DFT results

rev-vdW-DF2 run on adsorbed SiN on Rh(111) finished: net Bader charge on the adsorbate = -0.17 e, work function change on adsorption (one adsorbate per 1.01 nm²) = -0.10 eV, highest harmonic wavenumber of the adsorbate = 643 cm-1
RPBE//rev-vdW-DF2 run on RhZn (space group Pm-3m) (remark: not checked against measurements) finished: formation energy = -0.4 eV per atom
r2SCAN+rVV10//rev-vdW-DF2 run on the reaction WH2(Cp)* → WH2* + (Cp)* on W(110) (remark: the same calculation in rev-vdW-DF2 missed its lab check; DFT didn't follow the whole path) finished: activation barrier from the adsorbed reactant = 1.47 eV
a mean-field microkinetic model on rev-vdW-DF2 (worse than guessing on published processes) run on thermal ALD of Ni2Si on Ni-terminated δ-Ni2Si(100) (axes b < a < c) from Ni(EtCp)2, then SiHCl3, then H2, doses: 10 Pa for 2 s then 100 Pa for 10 s then 100 Pa for 10 s, with 5 s purges (remark: this model missed its lab check; growth from the precursor alone may be false; the model has no sink for the precursor's carbon, so any that stays limits growth; no sign that the precursor is stable; the precursor may go on decomposing, so the real window may end far lower; the film may be impure; by-products leave only because the model's crowding weakens their binding; the window has gaps; a dose's limit may be the assumed depth at some temperatures; near this end, growth that counts as self-limited may still rise with the dose) finished: highest temperature of the ALD window (scanned from 50 to 400 °C) = 400 °C